When Al(Me-amd)Cl2* → AlCl2* + Me-amd* on Al/Ir-terminated IrAl(110) (Me-amd: N,N'-dimethylacetamidinate) is calculated with harmonic transition-state theory on r²SCAN+rVV10//rev-vdW-DF2 (remark: the same calculation in rev-vdW-DF2 missed its lab check on barriers; a lower minimum than the products' lies just after the saddle), the log10 of the reverse rate coefficient in s⁻¹ per surface site at 300 °C, for unit coverages of the reacting species is 11.4. When the reaction CuI* + Al* → AlI* + Cu* on Al-terminated θ-CuAl2(001) is calculated with harmonic transition-state theory on optB88-vdW//rev-vdW-DF2 (remark: the same calculation in rev-vdW-DF2 missed its lab check on barriers; the surface itself rearranges; the saddle is only one stage's, and another may be higher; DFT didn't follow the whole path), the log10 of the reverse rate coefficient in s⁻¹ per surface site at 300 °C, for unit coverages of the reacting species is 13.1. When fluorine transfer from adsorbed Ta(NH2)F5 to the N-terminated ε-TaN(10-11) surface to form adsorbed Ta(NH2)F4 is calculated with harmonic transition-state theory on r²SCAN+rVV10//rev-vdW-DF2 (remark: the same calculation in rev-vdW-DF2 missed its lab check on barriers; the path may not begin at the reactant's pose; the saddle is mainly another motion than the bond's breaking), the log10 of the reverse rate coefficient in s⁻¹ per surface site at 300 °C, for unit coverages of the reacting species is -2.4. We ran harmonic transition-state theory on optB88-vdW//rev-vdW-DF2 on *Al(CH3)3 + *RuCl2(CO)3 → *Al(CH3)3Cl + *RuCl(CO)3 on Al-terminated RuAl(100) (remark: the same calculation in rev-vdW-DF2 missed its lab check on barriers; an adsorbate has partly split; no saddle, as the path falls straight to the products) and found that its log10 of the reverse rate coefficient in s⁻¹ per surface site at 300 °C, for unit coverages of the reacting species is 8.8. When the step HF* + O* → OH* + F* on the (111) facet of Ir is calculated with harmonic transition-state theory on r²SCAN+rVV10//rev-vdW-DF2 (remark: the same calculation in rev-vdW-DF2 missed its lab check on barriers; a lower minimum than the products' lies just after the saddle), the log10 of the reverse rate coefficient in s⁻¹ per surface site at 300 °C, for unit coverages of the reacting species is 13.1. We ran harmonic transition-state theory on r²SCAN+rVV10//rev-vdW-DF2 on H loss from adsorbed Mo(NH)I2 to give MoNI2* and H* on β-Mo2N(001) with Mo/N termination (remark: the same calculation in rev-vdW-DF2 missed its lab check on barriers) and found that its log10 of the reverse rate coefficient in s⁻¹ per surface site at 300 °C, for unit coverages of the reacting species is 2.0. When the reaction HCl* → Cl* + H* on Si-terminated C54-TiSi2(111) precovered with 7.3 Cl per nm² (1.36 nm² of surface per periodic cell) is calculated with harmonic transition-state theory on rev-vdW-DF2 (remark: this method missed its lab check on clean surfaces' barriers; the surface itself rearranges; an adsorbed state may be short-lived; the layer has a lower arrangement that the search missed; counts from the reactant's rearranged layer; the top may be too high, as its layer is in a higher form than the reactant's; may include a further rebuilding of the surface), the log10 of the reverse rate coefficient in s⁻¹ per surface site at 300 °C, for unit coverages of the reacting species is 2.0. When the dissociation of adsorbed CO2 into adsorbed CO and O on C-precovered Mo(110) (5.3 C atoms per nm²) (1.12 nm² of surface per periodic cell) is calculated with harmonic transition-state theory on optB88-vdW//rev-vdW-DF2 (remark: the same calculation in rev-vdW-DF2 missed its lab check on clean surfaces' barriers; the surface itself rearranges; the layer rearranges into a lower form than its reference; the layer has a lower arrangement that the search missed), the log10 of the reverse rate coefficient in s⁻¹ per surface site at 300 °C, for unit coverages of the reacting species is -3.0. We ran harmonic transition-state theory on rev-vdW-DF2 on the reaction Al(CH3)3I* + ScI2* → Al(CH3)2I* + Sc(CH3)I2* on the Al/Sc-terminated Al3Sc(111) surface (remark: this method missed its lab check on barriers; the saddle is only one stage's, and another may be higher; DFT didn't follow the whole path) and found that its log10 of the reverse rate coefficient in s⁻¹ per surface site at 300 °C, for unit coverages of the reacting species is 6.2. We ran harmonic transition-state theory on optB88-vdW//rev-vdW-DF2 on the reaction Ti(CH3)(NH3)Cl3* → Ti(CH3)Cl3* + NH3* on N/Ti-terminated TiN(100) (remark: the same calculation in rev-vdW-DF2 missed its lab check on barriers; a lower minimum than the products' lies just after the saddle; only an estimate, as no saddle converged) and found that its log10 of the reverse rate coefficient in s⁻¹ per surface site at 300 °C, for unit coverages of the reacting species is 8.1. When the reaction AlH2* + CuCl* → AlH2Cl* + Cu* on Cu(111) is calculated with harmonic transition-state theory on rev-vdW-DF2 (remark: this method missed its lab check on barriers; the saddle is only one stage's, and another may be higher; DFT didn't follow the whole path), the log10 of the reverse rate coefficient in s⁻¹ per surface site at 300 °C, for unit coverages of the reacting species is 10.0. We ran harmonic transition-state theory on rev-vdW-DF2 on SiH3CH2CHCH2(ads) → SiH2CH2CHCH2(ads) + H(ads) on Si-terminated IrSi(011) (axes b < a < c) (remark: this method missed its lab check on barriers; it probably has a faster way to split) and found that its log10 of the reverse rate coefficient in s⁻¹ per surface site at 300 °C, for unit coverages of the reacting species is -3.1 and its log10 of the reactive uptake coefficient per gas-surface collision at T = 300 °C is 0.0. When the reaction NH3* → NH2* + H* on Ru(10-15) precovered with 5.9 C2H5 per nm² (1.35 nm² cell) is calculated with harmonic transition-state theory on r²SCAN+rVV10//rev-vdW-DF2 (remark: the same calculation in rev-vdW-DF2 missed its lab check on clean surfaces' barriers; the layer rearranges into a lower form than its reference; the layer has a lower arrangement that the search missed; the layer rearranges into a higher form than its reference, and a lower one may exist; the search may have missed a lower arrangement of the layer), the log10 of the reverse rate coefficient in s⁻¹ per surface site at 300 °C, for unit coverages of the reacting species is 1.3. When SiH3SiH* → SiH3* + SiH* on Si-terminated tetragonal MoSi2(112) is calculated with harmonic transition-state theory on RPBE//rev-vdW-DF2 (remark: the surface itself rearranges), the log10 of the reverse rate coefficient in s⁻¹ per surface site at 300 °C, for unit coverages of the reacting species is 3.2. We ran harmonic transition-state theory on RPBE//rev-vdW-DF2 on the surface reaction SiClN(C(CH3)(NCH(CH3)2))(CH(CH3)2)(ads) → iPr-amd(ads) + SiCl(ads) on the Ni/Si termination of NiSi(111) (iPr-amd: N,N'-diisopropylacetamidinate) and found that its log10 of the reverse rate coefficient in s⁻¹ per surface site at 300 °C, for unit coverages of the reacting species is 0.6. We ran harmonic transition-state theory on r²SCAN+rVV10//rev-vdW-DF2 on the Langmuir–Hinshelwood reaction between Al(CH3CH(CH2)CH3)3* and Ti(CH3)Cl3* giving Al(CH3CH(CH2)CH3)3Cl* and Ti(CH3)Cl2* on an Al-terminated γ-TiAl(110) slab (remark: the same calculation in rev-vdW-DF2 missed its lab check on barriers; the energy of spin polarization is rev-vdW-DF2's; the saddle is only one stage's, and another may be higher; DFT didn't follow the whole path; the slab's lower magnetic state isn't used) and found that its log10 of the reverse rate coefficient in s⁻¹ per surface site at 300 °C, for unit coverages of the reacting species is 11.1.